Computed values

## amorphous SiO2 with 4.1 OH/nm², reaction OH* + CF3C2H4SH → C3H4F3S* + H2O, 1.45 nm² cell, gas at 10 Pa
transition-state theory on ωB97M-V//r²SCAN+rVV10 results
remark: r2SCAN+rVV10 missed its lab check on sticking probabilities; an unconfirmed saddle; one patch of a glass that a learned potential made; the slab has a lower form; with estimated vibrations
log10 of the net rate per site in s⁻¹ at 150 °C, ignoring competing reactions: -11.2
log10 of the net rate per site in s⁻¹ at 250 °C, ignoring competing reactions: -9.3
log10 of the net rate per site in s⁻¹ at 350 °C, ignoring competing reactions: -8.0
log10 of the net rate per site in s⁻¹ at 450 °C, ignoring competing reactions: -7.1

## clean copper (111) surface, reaction CF3COOH → O2CCF3* + H*, 0.88 nm² cell, gas at 10 Pa
transition-state theory on r²SCAN+rVV10 results
remark: this method missed its lab check on sticking probabilities; assumes that the H is carried off
log10 of the net rate per site in s⁻¹ at 150 °C, ignoring competing reactions: 2.7
log10 of the net rate per site in s⁻¹ at 250 °C, ignoring competing reactions: 2.2
log10 of the net rate per site in s⁻¹ at 350 °C, ignoring competing reactions: 1.9
log10 of the net rate per site in s⁻¹ at 450 °C, ignoring competing reactions: 1.8

## a-Si3N4 with an areal density of 4.3 per nm² for NH2 and 4.3 per nm² for NH, reaction Mo(CO)6 → MoC6O6(NH2)* (in which the surface's Si-N bond parts, with what it took from the surface in brackets) at a full inhibitor layer of butanoic acid (bound by nPrCOOH + NH2* → C4H7O2* + NH3; 4.3 per nm²), less one molecule per cell,, 1.16 nm² cell, gas at 10 Pa
transition-state theory on r²SCAN+rVV10 results
remark: not checked against measurements; its edge-sharing tetrahedra may be unusually reactive; one patch of a glass that a learned potential made; the slab has a lower form; with estimated vibrations
log10 of the net rate per site in s⁻¹ at 150 °C, ignoring competing reactions: -14.7
log10 of the net rate per site in s⁻¹ at 250 °C, ignoring competing reactions: -12.0
log10 of the net rate per site in s⁻¹ at 350 °C, ignoring competing reactions: -10.5

## amorphous HfO2 with 6.7 OH/nm², reaction O-[C4H12NSi]* + Hf(NEtMe)4 → O-Hf(NEtMe)3* + [C4H12NSi]NEtMe (Hf(NEtMe)4 = tetrakis(ethylmethylamido)hafnium) at a full inhibitor layer of bis(dimethylamino)dimethylsilane (bound by SiMe2(NMe2)2 + H* → SiC4H12N* + C2H7N; 1.7 per nm²), less one molecule per cell,, 1.19 nm² cell, gas at 10 Pa
transition-state theory on r²SCAN+rVV10 results
remark: not checked against measurements; crowded by its periodic images; from a constrained structure, not a true saddle; one patch of a glass that a learned potential made; with estimated vibrations
log10 of the net rate per site in s⁻¹ at 150 °C, ignoring competing reactions: -6.1
log10 of the net rate per site in s⁻¹ at 250 °C, ignoring competing reactions: -5.9
log10 of the net rate per site in s⁻¹ at 350 °C, ignoring competing reactions: -6.1